{"formula": "B2 W0.5Mo0.5", "xc": "AM05", "remark": "doubtful: it includes the strain energy of another functional's geometry", "energy per atom referenced to the P21/m structure [meV/atom]": -11.78}
{"formula": "alpha-MoTe2", "xc": "SevenNet-l3i5 (machine-learned potential)", "remark": "doubtful: it includes the strain energy of another functional's geometry", "energy per atom referenced to the P21/m structure [meV/atom]": -22.36}
{"formula": "BiSb", "sg": "F-43m", "xc": "MACE-MPA-0 (machine-learned potential)", "energy per atom referenced to the P21/m structure [meV/atom]": 219.7}
{"formula": "BaSb2", "sg": "C2/m", "xc": "PET-OMat-S (machine-learned potential)", "energy per atom referenced to the P21/m structure [meV/atom]": 54.46}
{"formula": "monoclinic N2OZr2", "sg": "C2/m, monoclinic", "xc": "r²SCAN", "energy per atom referenced to the P21/m structure [meV/atom]": -45.82}
{"formula": "rhombohedral ordered Mg0.75Zn0.25O", "sg": "R-3m, rhombohedral", "xc": "rigid-ion Morse (force field)", "energy per atom referenced to the P21/m structure [meV/atom]": -0.08}
{"formula": "orthorhombic MgSb2", "sg": "Amm2, orthorhombic", "xc": "LAK", "remark": "doubtful: it includes the strain energy of another functional's geometry", "energy per atom referenced to the P21/m structure [meV/atom]": 61.54}
{"formula": "cubic AgMo", "sg": "Pm-3m, cubic", "xc": "GGA-PBE", "remark": "doubtful: it includes the strain energy of another functional's geometry", "energy per atom referenced to the P21/m structure [meV/atom]": 560.8}